compound & case & theory & remark & E$_{ads}$ of the molecule (negative = bound) [eV] \\
\hline
bare tungsten(110) & AlCl3 adsorbed on a full inhibitor layer of butanethiol (bound by BuSH → C4H9S* + ½ H2; 6.1 per nm²), slab cell with a surface area of 1.48 nm² & optB88-vdW//r²SCAN+rVV10 & not checked against measurements & -0.49 \\
amorphous Si$_{3}$N$_{4}$ surface with 4.3 NH$_{2}$ nm⁻² and 4.3 NH nm⁻² & bis(ethylcyclopentadienyl)ruthenium adsorbed on a full inhibitor layer of pinacolborane (bound by HBpin + H* → BC6H12O2* + H2; 1.7 per nm²), slab cell with a surface area of 1.16 nm² & ωB97M-V//r²SCAN+rVV10 & not checked against measurements; one patch of a glass that a learned potential made; the slab has a lower form & -0.90 \\